First-principles data

Within r²SCAN, Ag3Fe3Ga2Se8 (P-4, no. 81) is found to have a calculated energy band gap of 0.00 eV.
Within HSE06, SrAu2SnSe4 (I222, no. 23) is found to have a calculated energy band gap of 1.26 eV.
Within HSE06, Bi2ZnSnO8 (C2/c, no. 15) is found to have a calculated energy band gap of 1.07 eV.
Within HSE06, SrBON (P-1, no. 2) is found to have a calculated energy band gap of 4.73 eV.
ThCuAu8 (Cmcm, no. 63) was studied in r²SCAN, where its calculated energy band gap equals 0.00 eV.
CaBeSi2S6 (P1) was studied in HSE06, where its calculated energy band gap equals 3.77 eV.
Cd5SeS4 (I4/m, no. 87) was studied in r²SCAN, where its calculated energy band gap equals 0.55 eV.
Within G0W0 with spin-orbit coupling, CaY4O4TeF4 (P4/mmm, no. 123) is found to have a calculated energy band gap of 2.49 eV.
Within r²SCAN, trigonal SrGe2 is found to have a calculated energy band gap of 0.00 eV.
Ni17CuSn4Te2Se2 (P4mm, no. 99) was studied in r²SCAN, where its calculated energy band gap equals 0.00 eV.
W2TeI2 (Cmcm, no. 63) was studied in optB86b-vdW, where its calculated energy band gap equals 0.47 eV.
Cu3Mg5TaN6 (C2, no. 5) was studied in HSE06, where its calculated energy band gap equals 2.18 eV.
Within HSEsol, Sn2Ge3O8 (R-3m, no. 166) is found to have a calculated energy band gap of 4.29 eV.
Within r²SCAN, Sc17RuTaMo2O36 (P1, no. 1) is found to have a calculated energy band gap of 0.57 eV.
BaCa4O5 (I4/m, no. 87) was studied in r²SCAN, where its calculated energy band gap equals 2.97 eV.
Ti6Nb21C26 (Fm-3m, no. 225) was studied in r²SCAN, where its calculated energy band gap equals 0.00 eV.